{"compound": "Sc2GeS", "space_group": "R-3m, rhombohedral", "method": "Boltzmann equation in r2SCAN", "remark": "without scattering by electrons; metallic, and in good metals electrons carry most of the heat; the lattice part leaves out scattering by electrons, so may be too high", "κe at 300 K (Wiedemann–Franz, r2SCAN) [W/mK]": 28.00, "κph anisotropy (most conductive over least conductive direction) at T = 300 K in r2SCAN": 1.02, "lattice thermal conductivity along the least conductive direction at 300 K (r2SCAN) [W/mK]": 13.51, "mean κ_lat at T = 300 K obtained by solving the phonon Boltzmann equation with r2SCAN force constants [W/mK]": 13.69}
{"compound": "HfTe4", "space_group": "P4/mcc, tetragonal", "method": "Boltzmann equation in r2SCAN", "remark": "without scattering by electrons; metallic, and in good metals electrons carry most of the heat; the lattice part leaves out scattering by electrons, so may be too high", "κe at 300 K (Wiedemann–Franz, r2SCAN) [W/mK]": 9.30, "r2SCAN Boltzmann-transport lattice thermal conductivity anisotropy (highest/lowest direction) at 300 K": 1.63, "lattice thermal conductivity along the least conductive direction at 300 K (BTE, r2SCAN) [W/mK]": 2.45, "mean κ_lat at T = 300 K obtained by solving the phonon Boltzmann equation with r2SCAN force constants [W/mK]": 2.97, "mean phonon thermal conductivity κph at 300 K and 20 nm grain size calculated with the r2SCAN functional [W/mK]": 1.13}
{"compound": "ZrTe4", "space_group": "P4/mcc, tetragonal", "method": "Boltzmann equation in r2SCAN", "remark": "without scattering by electrons; metallic, and in good metals electrons carry most of the heat; the lattice part leaves out scattering by electrons, so may be too high", "κe at 300 K (Wiedemann–Franz, r2SCAN) [W/mK]": 8.10, "r2SCAN Boltzmann-transport lattice thermal conductivity anisotropy (highest/lowest direction) at 300 K": 1.62, "lattice thermal conductivity along the least conductive direction at 300 K (BTE, r2SCAN) [W/mK]": 3.28, "avg. lattice thermal conductivity (LTC) at 300 K with the r2SCAN meta-GGA [W/mK]": 3.96}
{"compound": "CuGeAsTe", "space_group": "R3m, rhombohedral", "method": "Boltzmann equation in r2SCAN+rVV10", "remark": "without scattering by electrons; metallic, and in good metals electrons carry most of the heat; the lattice part leaves out scattering by electrons, so may be too high", "κe at 300 K (Wiedemann–Franz, r2SCAN) [W/mK]": 15.00, "lattice thermal conductivity anisotropy κ_max/κ_min at 300 K (dispersion-corrected r2SCAN)": 1.05, "smallest principal value of the lattice thermal conductivity tensor at 300 K from r²SCAN with van der Waals interactions [W/mK]": 12.71, "mean κ_lat at T = 300 K obtained by solving the phonon Boltzmann equation with r2SCAN force constants [W/mK]": 13.11}